First-principles data

[HISS] host Hf-O bond close to the interface of an amorphous HfO2 film on amorphous InGaZn4O7, 1.7 Å into the amorphous HfO2 from interface 2, total charge 0, reaction: among the atoms of Hf-O + HF, a step that breaks In-F, Zn-F, Hf-O, Hf-O and O-H and forms Zn-O, O-H, Hf-F and Hf-F (remark: one path at one site in one model; not checked against measurements): reaction energy, ΔE = 1.04 eV